Calculated properties

At the r2SCAN level, AlCoAg (No. 107) shows an electronic density of states near the Fermi level (within about 0.2 eV) of 0.435 states/eV per atom and a ⟨vF⟩ of 4.753 10⁵ m/s.

According to PBE, Pd (Fm-3m) has an electronic density of states near the Fermi level (within about 0.2 eV) of 2.155 states/eV per atom and a ⟨vF⟩ of 2.924 10⁵ m/s.

At the PBE level, the (10-10) surface of Al3NbTi2 (No. 164) (15.6 Å film) shows an electronic density of states near the Fermi level (within about 0.2 eV) of 0.787 states/eV per atom.

According to LDA, a two-dimensional (2D) nanosheet of GaIn2SeS3 (No. 156) (2 layers) has an electronic density of states near the Fermi level (within about 0.2 eV) of 0.418 states/eV per atom.

At the PBEsol level, the (110) surface of Ni3Pt (No. 123) (5.6 Å film) shows an electronic density of states near the Fermi level (within about 0.2 eV) of 1.665 states/eV per atom, a spin polarisation near the Fermi level of -62.61 % and a largest atomic spin magnetic moment of 0.829 μB.

At the LDA level, NiNbSi (No. 216) shows an electronic density of states near the Fermi level (within about 0.2 eV) of 0.898 states/eV per atom and a ⟨vF⟩ of 3.231 10⁵ m/s.

According to PBEsol+D3, the (110) surface of SnP (I4mm) (5.4 Å film) (remark: doubtful) has an electronic density of states near the Fermi level (within about 0.2 eV) of 0.425 states/eV per atom.

According to PBEsol, the (0001) surface of hcp copper (10.3 Å film) has an electronic density of states near the Fermi level (within about 0.2 eV) of 0.353 states/eV per atom.